Relaxed structures from a DFT study of the reaction chd* → cyclo[CH2CHCHCHCHCH]* + H* on Mo(110) precovered with 5.3 I per nm²

They can include metastable forms and reference structures, such as a clean host or a free molecule. Learned potentials proposed many of the starting structures, and made any amorphous part.

A slab (I6Mo64), relaxed in rev-vdW-DF2 with the first 32 atoms held:
70
Lattice="10.9074 0 0 -3.6358 10.2836 0 0 0 25" pbc="T T F"
Mo 0 0 6
Mo 2.727 0 6
Mo 5.454 0 6
Mo 8.181 0 6
Mo -0.909 2.571 6
Mo 1.818 2.571 6
Mo 4.545 2.571 6
Mo 7.272 2.571 6
Mo -1.818 5.142 6
Mo 0.909 5.142 6
Mo 3.636 5.142 6
Mo 6.363 5.142 6
Mo -2.727 7.713 6
Mo 0 7.713 6
Mo 2.727 7.713 6
Mo 5.454 7.713 6
Mo 0.909 1.285 8.226
Mo 3.636 1.285 8.226
Mo 6.363 1.285 8.226
Mo 9.089 1.285 8.226
Mo 0 3.856 8.226
Mo 2.727 3.856 8.226
Mo 5.454 3.856 8.226
Mo 8.181 3.856 8.226
Mo -0.909 6.427 8.226
Mo 1.818 6.427 8.226
Mo 4.545 6.427 8.226
Mo 7.272 6.427 8.226
Mo -1.818 8.998 8.226
Mo 0.909 8.998 8.226
Mo 3.636 8.998 8.226
Mo 6.363 8.998 8.226
Mo 5.447 0.006 10.448
Mo 9.998 2.54 10.424
Mo 7.284 2.598 10.411
Mo -0.02 7.691 10.442
Mo -3.63 10.281 10.433
Mo 2.726 0.023 10.471
Mo 1.822 2.562 10.473
Mo 4.542 2.573 10.474
Mo -1.813 5.142 10.471
Mo 0.908 5.14 10.455
Mo 3.638 5.133 10.487
Mo 6.343 5.148 10.457
Mo -2.72 7.713 10.48
Mo 2.752 7.724 10.458
Mo 5.442 7.719 10.485
Mo 4.542 10.283 10.473
Mo 0.85 1.311 12.632
Mo 6.364 1.316 12.573
Mo 9.092 1.295 12.575
Mo -0.002 3.843 12.583
Mo 5.564 3.81 12.615
Mo 2.78 3.87 12.643
Mo 8.195 3.852 12.581
Mo 1.79 6.447 12.579
Mo 7.325 6.398 12.6
Mo -1.846 8.966 12.604
Mo 0.904 8.979 12.559
Mo 6.316 9.032 12.61
Mo 3.594 1.264 12.712
Mo -0.886 6.417 12.738
Mo 4.54 6.455 12.728
Mo 3.59 9.012 12.701
I 5.462 0.037 14.872
I 0.696 5.237 14.911
I 4.455 4.517 14.998
I -2.3 7.42 14.978
I 4.984 8.302 15.024
I 1.903 1.23 15.16
